DFT results

Hf$_3$Ti$_4$N$_7$ (hafnium titanium nitride) (R-3m), under an applied pressure of 16 GPa | AM05 | DOS within ~0.4 eV of E$_F$: 0.347 states/eV per atom
MnSe (manganese selenide) (Fm-3m) | DFT-PBEsol (remark: without LO-TO splitting) | highest-frequency Γ mode without LO–TO splitting: 177 cm⁻¹
δ-WN (P-6m2) | PET-OMAD-S (machine-learned potential) (remark: without LO-TO splitting) | highest-frequency Γ mode without LO–TO splitting: 469 cm⁻¹
ReMoO$_5$ (rhenium molybdenum oxide) (Cc), under an applied pressure of 2 GPa | SevenNet-0 (machine-learned potential) | V/N: 11.9 A^3/atom